{"formula": "monoclinic hafnia", "case": "Ta-H pair (Ta(Hf)–H(i)), net spin 0 μB at charge 0 and 1 μB at charge -1", "xc": "HISS", "remark": "the host also self-traps holes; such values missed their lab check", "PL FWHM (0 K, hole capture, initial charge -1) [eV]": 0.54}
{"formula": "zinc blende silicon carbide", "case": "Rh replacing Si (RhSi), net spin 0 μB at charge +1 and 1 μB at charge 0", "xc": "DD-r2SCAN", "remark": "such values missed their lab check", "PL FWHM (0 K, hole capture, initial charge 0) [eV]": 0.36}